At the HSE06@PBE level, a (001) slab of gamma-SnF2 (P41212, tetragonal) (film thickness 10.3 Å) shows a calculated band gap of 3.89 eV.
According to DFT-PBE, As on the Si site in fluorite-type CoSi2 (1 out of 16) has a density of states N(E) averaged over approximately E_F ± 0.4 eV of 0.309 states/eV per atom.
According to LAK, Sn substituting for Sb (next to 1 Cd and 3 In) in SrInCdSb2 (P3m1) (16.7% Sn) has a density of states N(E) averaged over approximately E_F ± 0.4 eV of 0.260 states/eV per atom.
At the r²SCAN0 level, Co3Cl5Br (Cm, monoclinic) shows a magnetic moment of 1.00 μ_B/atom.
At the LAK level, a neutral F interstitial in AlF3 (Pm-3m) (32-atom cell) shows a total spin moment per cell of 1 μB and a maximum site-projected spin moment of 0.743 μB.
According to HSE06@PBE, a neutral O vacancy (next to 1 Ge, 1 Si and 1 Sn) in Sn2GeSiO8 (C2/m) (36-atom cell) has a calculated widest DOS gap near the Fermi level E_F of 2.495 eV and a calculated gap between the highest occupied and lowest unoccupied levels of 2.495 eV.
At the DFT-PBEsol level, a (110) slab of Y2Sc3N5 (I4/mmm, tetragonal) (film thickness 9.3 Å) shows a γ_surf of 1.06 J/m².
According to DFT (LDA), a neutral F interstitial defect in ordered Rb0.5Na0.5HO (Pm, monoclinic) (+1% biaxial strain in the (001) plane of the ordered structure, 36-atom supercell) (remark: doubtful) has a total spin moment per cell of 0.001 μB and a maximum site-projected spin moment of 0.002 μB.
At the DFT-PBEsol level, PdSeS (P21/c, monoclinic) shows a ΔE_f of -0.29 eV per atom.
At the DFT (LDA) level, an isolated sheet of ordered W0.5Mo0.5Te2 (Pmn21, orthorhombic) (1L nanosheet) (remark: doubtful: it includes the strain energy of another functional's geometry) shows an energy of cleavage of 0.17 J/m².
According to PBE+D3(BJ), an isolated sheet of ordered Sn0.5Ge0.5Se2 (C2/m, monoclinic) (N = 2 layers) has an energy of cleavage of 0.38 J/m².
According to DFT (LDA), RuIr (P-6m2, hexagonal) has a density of states N(E) averaged over approximately E_F ± 0.2 eV of 0.870 states/eV per atom and a ⟨v_F⟩ of 5.598 10⁵ m/s.